monoclinic Hg1 S1 Te3 Zn3 (Cm)
functional: HSE06
mean distance from S to its 4 nearest neighbours: 2.493 Å
mean distance from Te to its 4 nearest neighbours: 2.687 Å

tetragonal Nb3 W5 (P-4m2)
functional: HISS
calculated band gap: 0.0 eV

cubic C1 N3 Ti1 V3 (Pm-3m)
functional: r2SCAN
density: 5.943 g/cm³
mean distance to the nearest neighbour: 2.072 Å
lattice constant a: 4.144 Å
mean distance from the V site to its 6 nearest neighbours: 2.072 Å

Rb2NaAgTiSe4 (C222)
functional: PBEsol
bulk modulus: 19 GPa

cubic Pd1 Sb1 V1 (F-43m), at 2.5 GPa
functional: MS-PBEl
calculated band gap: 0.0 eV

cubic Co1 Ga1 Pd1 Ti1 (F-43m)
functional: r2SCAN
lowest optical phonon at the zone centre (negative if imaginary): 175.5 cm⁻¹

Li6PO5F (F-43m)
functional: HSE06
calculated band gap: 7.2 eV

InGaN2 (I-42d)
functional: r2SCAN
lattice constant a: 4.777 Å
lattice constant c: 9.379 Å
density: 6.596 g/cm³
mean distance to the nearest neighbour: 2.011 Å
shortest distance from Ga to its first shell of neighbours: 1.961 Å
longest distance from Ga to its first shell of neighbours: 1.961 Å

Cs2TlVSe4 (I-42m)
functional: HSE06
remark: without LO-TO splitting
top optical phonon: 387 cm-1

cubic Cd1 Mg3 Te4 (P-43m), uniaxial strain ∥ [111]: -0.5%
functional: HSE06
volume: 34 Å³/atom

monoclinic Ga1 In3 S3 Se1 (Pm)
functional: PBEsol
remark: doubtful: it relaxed to a cell whose proportions differ from the given one's by over 8%; without LO-TO splitting
top optical phonon: 328 cm-1

rhombohedral Ge1 Mg1 O6 Sc2 (R3), in the MgSc2SnO6 lattice
functional: HSE06
calculated smallest direct gap: 5.538 eV

hexagonal S1 Sc2 Te1 (P6_3/mmc)
functional: r2SCAN
remark: doubtful
phonon-limited resistivity at 300 K: 38 μΩ cm

hexagonal Al1 C4 Si1 Ti6 (P-6m2)
functional: PBEsol
density of states within about 0.4 eV of the Fermi level: 0.317 states/eV per atom

rhombohedral Al1 La1 Pd2 (R-3m)
functional: PBEsol
bulk modulus: 93 GPa

tetragonal Pd1 Rh3 Y4 (P4/mmm)
functional: PET-OMat-S (machine-learned potential)
bulk modulus: 100 GPa

TaPtGe (P21/m)
functional: PBEsol
volume: 16 Å³/atom

monoclinic Mo2 Se1 Te3 (Pm), uniaxial strain ∥ [100]: +3%
functional: HSE06+D3(BJ)
calculated band gap: 0.0 eV

Rh2In2Sn (P-3m1), +3% biaxial strain in the (0001) plane
functional: HSEsol
volume: 19 Å³/atom

monoclinic Ge3 Si1 Y4 (Cm)
functional: r2SCAN
density of states within about 0.4 eV of the Fermi level: 0.470 states/eV per atom
highest zone-centre vibration of the computed cell: 284.2 cm⁻¹
energy of mixing from YSi and YGe in the Cmcm structure: 4.091 meV/atom

orthorhombic Al1 Au1 (Pnma)
functional: LDA
remark: doubtful: it includes the strain energy of another functional's geometry
energy of formation: -0.5 eV/atom
experiment: Al1 Au1 (β): formation enthalpy = -77.4 kJ/mol, or -0.401 eV/atom

trigonal Hf1 Pt1 S4 (P-3m1), under biaxial strain of +2% in the (0001) plane, other dimensions fixed
functional: HSE06+D3
remark: without LO-TO splitting
top optical phonon: 345 cm-1

NdHI2 (P63/mmc), +0.75% shear strain between [11-20] and [0001]
functional: rVV10
mean distance to the nearest neighbour: 2.819 Å
shortest distance from I to its first shell of neighbours: 3.237 Å
longest distance from I to its first shell of neighbours: 3.241 Å

tetragonal Al3 Ga1 N4 (P-4m2), -1.2% biaxial strain parallel to (001)
functional: OFR2
energy relative to the unstrained cell: 2.691 meV/atom
mean in-plane stress, positive in tension: -3.472 GPa